Computed values

Calculations on a freestanding (100)-oriented antipolar Pbca ZrO$_{2}$ thin film with a thickness of 6 cation layers (indices based on a 10.1 × 5.3 × 5.1 Å unit cell, bare surfaces) with r2SCAN+rVV10 (remark: not checked against measurements) yield a layer-averaged cation Bader charge (cation layer 1 from the surface, mean of top and bottom) of 2.59 e, a layer-averaged cation Bader charge (cation layer 2 from the surface, mean of top and bottom) of 2.67 e and a layer-averaged cation Bader charge (cation layer 3 from the surface, mean of top and bottom) of 2.68 e.

With r2SCAN+rVV10, we obtain for a free-standing (010) film of 6 cation layers cut from polar orthorhombic (Pca21) Hf0.5Zr0.5O2 (polar axis c, Hf and Zr in alternate planes, at +3% biaxial strain, bare) (remark: not checked against measurements) a layer-averaged cation Bader charge (cation layer 1 from the surface, mean of top and bottom) of 2.57 e, a layer-averaged cation Bader charge (cation layer 2 from the surface, mean of top and bottom) of 2.66 e and a layer-averaged cation Bader charge (cation layer 3 from the surface, mean of top and bottom) of 2.68 e.

With r2SCAN+rVV10, we obtain for an isolated HfO$_{2}$(111) slab of 5 cation planes built from the cubic P$\bar{4}$3m phase (44 Å² surface cell, 2 × (one O swapped for 2 F) on each of the top and bottom faces) (remark: not checked against measurements; the film left that phase as it relaxed, and what it became depends on the search) a layer-averaged cation Bader charge (cation layer 1 from the surface, mean of top and bottom) of 2.68 e, a layer-averaged cation Bader charge (cation layer 2 from the surface, mean of top and bottom) of 2.66 e and a layer-averaged cation Bader charge (cation layer 3 from the surface, mean of top and bottom) of 2.66 e.